Simulation summary

optB88-vdW on rev-vdW-DF2 geometries gives an ordered monolayer of the carboxylic acid C13H26O2 (R-COOH → RCOO* + H*, R = dodecyl, H* on a surface anion) on adsorbate-free α-Al2O3(0001) (surface density 3.41 molecules per nm², 2 in each cell) (remark: not checked against measurements) an energy change per molecule on reaction of the gas with the uncoated surface (negative if energy is released) of -3.75 eV.
rev-vdW-DF2 gives an ordered monolayer of the sulfonic acid C12H26O3S (R-SO3H → RSO3* + ½ H2, R = dodecyl) on clean Cu(111) (surface density 3.64 molecules per nm², 1 in each cell) (remark: not checked against measurements) an energy change per molecule on reaction of the gas with the uncoated surface (negative if energy is released) of -1.82 eV, a reaction energy per unit area relative to the uncoated surface and gas-phase molecules (negative = favorable) of -6.6 eV/nm² and a surface work function prior to functionalisation of 5.07 eV.
BEEF-vdW on rev-vdW-DF2 geometries predicts that an ordered monolayer of the carboxylic acid C9H18O2 (R-COOH → RCOO* + ½ H2, R = octyl) on clean W(110) (surface density 3.54 molecules per nm², 1 in each cell) (remark: not checked against measurements; a carboxylate has bent over, and binds through its carbon too) has an energy change per molecule on reaction of the gas with the uncoated surface (negative if energy is released) of -2.21 eV.
r²SCAN+rVV10 on rev-vdW-DF2 geometries gives an ordered monolayer of the amine C12H27N (R-NH2 → RNH2*, R = dodecyl) on adsorbate-free monoclinic HfO2(001) surface (surface density 3.79 molecules per nm², 1 in each cell) (remark: not checked against measurements) an energy change per molecule on reaction of the gas with the uncoated surface (negative if energy is released) of -2.68 eV.
BEEF-vdW on rev-vdW-DF2 geometries gives an ordered monolayer of the alkyne C8H6 (R-C≡CH → RCC* + ½ H2, R = phenyl) on clean Ru(0001) (surface density 4.54 molecules per nm², 2 in each cell) (remark: not checked against measurements) an energy change per molecule on reaction of the gas with the uncoated surface (negative if energy is released) of -2.05 eV and a surface work function prior to functionalisation of 5.23 eV.